DFT results

formula	symmetry	case	method	remark	result
In-Ga-Zn oxide (amorphous, 2:1:3 metal atomic ratio)	-	O atom (neighbours Ga at 1.86 Å (which has 4 O), Ga at 1.96 Å (5 O), In at 2.24 Å (6 O), Ga at 2.33 Å (5 O)), defect-free, melt-quenched sample 1	HSE06 ΔSCF on r²SCAN geometries	not checked against measurements; a learned potential made the glass	O 1s core-level binding energy shift relative to the O average in the defect-free film 0.50 eV
alpha-quartz SiO2	P3221	complex of the fluorine interstitial and silicon-site zirconium, charge -1, atom: O with 1 Si at 1.58 Å and 1 Zr at 1.99 Å, 2.0 Å from the defect	HSE06 ΔSCF on r²SCAN geometries	such values missed their lab check	change in oxygen 1s binding energy from its perfect-crystal value -2.61 eV
clean amorphous InGaZnO4 surface	-	O atom (bonded to Ru) of intact adsorbed RuO4, adsorbate coverage of 0.86 per nm²	r²SCAN ΔSCF on r²SCAN+rVV10 geometries	not checked against measurements; one small patch, and a learned potential made the glass; less sure, as electrons probably drifted into a level that the hole pulls down	ΔE_B(O 1s) relative to Ru-bonded O in RuO4 gas -2.15 eV; final-state component ΔE_final of the O 1s shift from O bonded to Ru in RuO4 gas -2.75 eV
bixbyite In2O3	-	oxygen-site arsenic, charge +1, atom: O with 1 As at 1.88 Å and 2 In at 2.20 to 2.21 Å, 1.9 Å from the defect	HSE06 ΔSCF on r²SCAN geometries	such values missed their lab check	change in oxygen 1s binding energy from its perfect-crystal value 1.15 eV
Si(100)-(2×1), with one NH2 and one H on each dimer, and every NH2 on the same side of the row	-	O atom (in ClMoO2; bonded to Mo; one of 2 alike) of the adsorbed product of the step N-H* + MoO2Cl2 → N-MoO2Cl* + HCl, coverage 0.85 per nm²	HSE06 ΔSCF on r²SCAN+rVV10 geometries	not checked against measurements; the product may have lower forms; less sure, as electrons probably drifted into a level that the hole pulls down	ΔE_B(O 1s) relative to Mo-bonded O in MoO2Cl2 gas -3.34 eV
a-HfO2 between tungsten (110) contacts	-	O atom (bonded to 3 Hf at 2.04 to 2.27 Å; 3.5 Å into the amorphous HfO2 from the electrode's outer plane) in a stack	LAK ΔSCF on r²SCAN geometries	atoms' shifts narrowly missed their lab check; one small model of the interface; the stack has a lower, rebuilt form; the shift's zero is unsure by a few tenths of an eV	ΔE_B(O 1s) relative to the a-HfO2 average taken 3–5.5 Å from the metal electrode 0.17 eV
monoclinic HfO2	P21/c	complex of interstitial oxygen and hafnium-site zirconium, charge +2, atom: O with 2 O at 1.47 to 1.50 Å and 2 Hf at 2.27 to 2.61 Å, part of the defect	HSE06 ΔSCF on r²SCAN geometries	such values missed their lab check	O 1s core-level binding energy shift relative to the average over O sites in the perfect crystal 6.03 eV
Si2N2O	Cmc21	B on Si's site next to interstitial H, charge 0, atom: O with 1 H at 0.96 Å and 1 Si at 1.64 Å, 1.0 Å from the defect	r²SCAN ΔSCF	such values missed their lab check	change in oxygen 1s binding energy from its perfect-crystal value 0.54 eV; initial-state term of ΔE_B(O 1s) (defective minus perfect crystal) 0.22 eV; final-state relaxation contribution to the O 1s BE shift from the perfect-lattice value 0.32 eV
amorphous Al2O3 on an amorphous InGaZnO4 substrate	-	O atom (bonded to 3 Al at 1.73 to 1.93 Å; 2.2 Å from the defect's centre; 2.3 Å into the amorphous Al2O3 from the interface) at an O vacancy (charge +2; 0.4 Å into the amorphous Al2O3 from the interface) in a stack	PBEsol ΔSCF on HSE06 geometries	atoms' shifts narrowly missed their lab check; one small model of the interface; includes a wider rearrangement of the stack; atoms move off their sites	O 1s chemical shift relative to the same atom in the absence of the defect 0.76 eV; initial-state contribution to the O 1s core-level shift relative to the same atom without the defect 0.70 eV; O 1s ΔBE, final-state part (with defect minus without, same atom) 0.06 eV
In-Ga-Zn oxide (amorphous, 1:1:2 metal atomic ratio)	-	O atom (neighbours Zn at 1.88 Å (which has 4 O), Zn at 1.90 Å (4 O), In at 2.13 Å (5 O); 3.12 Å from the defect) at an O vacancy holding one H (charge -1; as H on metal; the missing O was bonded to 1 In, 1 Ga and 2 Zn; nearest metals Zn at 2.1 Å, In at 2.3 Å, Zn at 2.3 Å, Ga at 2.5 Å and Ga at 3.4 Å)	LAK ΔSCF on r²SCAN geometries	not checked against measurements; a learned potential made the glass; metals trap two of the electrons, and in HSE06 such forms are almost never as stable as charge +1; includes a lasting rearrangement of the glass; without the cell's charged background, about 0.2 eV higher per unit of positive charge	O 1s core-level binding energy shift relative to the O average in the defect-free film -0.92 eV
amorphous Al2O3 on an amorphous SiO2 substrate	-	O atom (bonded to 1 Si at 1.77 Å and 2 Al at 1.89 to 1.92 Å; 1.7 Å from the defect's centre; 0.4 Å into the amorphous SiO2 from the interface) at an O vacancy (charge +2; 1.2 Å into the amorphous Al2O3 from the interface) in a stack	HSE06 ΔSCF	atoms' shifts narrowly missed their lab check; one small model of the interface; includes a wider rearrangement of the stack; includes this model's interface dipole	core-level shift (CLS) of O 1s from its mean binding energy inside the pristine (defect-free) amorphous Al2O3 2.99 eV
In-Ga-Zn oxide (amorphous, 10:1:1 metal atomic ratio)	-	O atom (of a hydroxyl; neighbours Zn at 2.12 Å (which has 4 O), In at 2.19 Å (5 O), In at 2.20 Å (6 O); H at 0.982 Å; 0.98 Å from the defect) at interstitial H (charge +1; as a hydroxyl; nearest metals In at 2.5 Å, In at 2.6 Å, Zn at 2.8 Å, In at 3.1 Å and Ga at 3.3 Å)	r²SCAN ΔSCF	a learned potential made the glass; without the cell's charged background, about 0.2 eV higher per unit of positive charge	O 1s core-level binding energy shift relative to the O average in the defect-free film 2.22 eV
monoclinic ZrO2	-	zirconium-site bismuth, charge -1, atom: O with 3 Zr at 2.13 to 2.22 Å and 1 Bi at 2.42 Å, 2.4 Å from the defect	PBEsol ΔSCF on r²SCAN geometries	such values missed their lab check	O 1s binding energy shift with respect to the corresponding site in the pristine bulk -0.50 eV; O 1s core-level binding energy shift relative to the average over O sites in the perfect crystal -0.28 eV
HfO2/GaAs(110) interface	-	O atom (bonded to 3 Hf at 2.06 to 2.10 Å; 4.2 Å into the amorphous HfO2 from the interface) in a stack	HSE06 ΔSCF	atoms' shifts narrowly missed their lab check; one small model of the interface	O 1s chemical shift from the average binding energy in the bulk-like region of the amorphous HfO2 0.39 eV
SiO2-covered Si(001)	-	O atom (bonded to 2 Si at 1.63 Å with an angle of 130°; 3.1 Å from the defect's centre; 2.9 Å into the amorphous SiO2 from the interface) at a Si dangling bond (backed by three Si, a model of the Pb1 centre) with added NH2 (charge 0; 0.6 Å into the amorphous SiO2 from the interface) in a stack	PBEsol ΔSCF on HSE06 geometries	atoms' shifts narrowly missed their lab check; one small model of the interface	core-level shift (CLS) of O 1s from its mean binding energy inside the pristine (defect-free) amorphous SiO2 -0.10 eV; oxygen 1s chemical shift excluding final-state screening, referred to the average photoemission line inside the amorphous SiO2 film without the defect 0.17 eV; ΔBE(O 1s), final-state component, w.r.t. avg. BE inside defect-free a-SiO2 -0.27 eV
β-Ga2O3	C2/m	Mo on Ga's site, charge +3, on the Ga site with 4 O at 1.84 to 1.87 Å, atom: O with 1 Mo at 1.75 Å and 2 Ga at 2.20 to 2.21 Å, 1.8 Å from the defect	r²SCAN ΔSCF	such values missed their lab check	O 1s binding energy shift with respect to the corresponding site in the pristine bulk 2.52 eV; O 1s core-level binding energy shift relative to the average over O sites in the perfect crystal 2.30 eV; initial-state contribution to the O 1s core-level shift relative to the same site in the perfect crystal 3.15 eV; final-state term of the O 1s CLS (referenced to the equivalent site in the defect-free bulk) -0.63 eV